Simulation summary

According to r2SCAN, the bcc Mo Σ11 (113)[1-10] symmetric tilt grain boundary containing Ag (Mo substitutional site, 2.3 Å off the boundary plane, 1 solute/0.99 nm²) (remark: this method missed its lab check) has a segregation energy from a substitutional site in bulk Mo (negative if bound) of -0.60 eV.